Computed values

| Formula | Symmetry | Functional | Remark | Mixing energy relative to TiO₂ and GeO₂ in the P63/mmc structure [meV per atom] |
|---|---|---|---|---|
| Ti₃GeO₈ | P3m1, #156 | WC | doubtful: the cell and its end members may not have kept one structure | -38.74 |